Calculated properties

compound	system	theory	remark	peak cross-section of the O K-edge absorption (the only peak) [Mb]
InGaZnO4 (amorphous, low density, 4.75 g/cm³)	mean spectrum of 8 random O atoms, pristine, quenched model 1, 1 eV broadening, energies calibrated against the measured ZnO peak	r²SCAN with a full core hole	not checked against measurements; a learned potential made the glass	0.90